We ran r2SCAN meta-GGA on a (001) slab of Ni5Ge3 (C2/c) (NSP calculation) and found that its surface energy is 1.53 J/m².

We ran r2SCAN meta-GGA on a (10-14) slab of Sc2SiTe (R-3m) and found that its surface energy is 0.67 J/m².

When a (112) slab of Ir2Si (Pnma) is calculated with DFT (PBEsol), the surface energy is 2.43 J/m².

We ran r2SCAN meta-GGA on the (112) surface of Ba4Zr3TiO12 (I4mm) and found that its surface energy is 1.33 J/m².

When a (01-1) slab of Gd4CaO7 (P-1) is calculated with r2SCAN meta-GGA, the surface energy is 0.87 J/m².

When a (100) slab of FeMn2Ge (F-43m) is calculated with r2SCAN meta-GGA, the surface energy is 1.61 J/m².

We ran r2SCAN meta-GGA on the (210) surface of Sc3GaC (Pm-3m) and found that its surface energy is 1.93 J/m².

We ran r2SCAN meta-GGA on a (011) slab of CuPrS2 (P21/c) and found that its surface energy is 0.59 J/m².